the Cu2 Ge2 Y1(100) surface (space group #139) (8.0 Å film) was studied in PET-OMat-S (machine-learned potential), where its specific surface energy equals 1.3 J/m2. the Al7 Co1(110) surface (space group #10) (4.8 Å film) was studied in DFT-PBEsol, where its specific surface energy equals 0.8 J/m2. Within DFT-PBE, the (110) surface of monoclinic GaAlO3 (space group C2/m) (5.8 Å film) (remark: doubtful: it includes the strain energy of another functional's geometry) is found to have a specific surface energy of 1.2 J/m2. Within DFT-PBEsol, the ordered GaP0.8As0.2(11-20) surface (space group #160) (7.8 Å film) is found to have a specific surface energy of 0.8 J/m2. The (010) surface of AgTlTe (space group Pnma) (9.9 Å film) was studied in SevenNet-0 (machine-learned potential) (remark: doubtful: the cells may differ in a second way, such as a distortion that only some of them made, so their differences needn't come from the stated change), where its specific surface energy equals 0.2 J/m2. Within BKS (force field), a (110)-oriented surface of stishovite (SiO2) (8.9 Å film) is found to have a specific surface energy of 3.0 J/m2. In the lab, SiO2 (phase not stated) shows a mean surface energy of 0.287 J/m². Within DFT-PBEsol, the CuPt-ordered Ga0.5Al0.5As(11-20) surface (12.0 Å film) is found to have a specific surface energy of 0.8 J/m2. Within DFT-PBEsol, the Cu1 Ga1 S2(11-20) surface (space group #156) (7.5 Å film) is found to have a specific surface energy of 0.3 J/m2.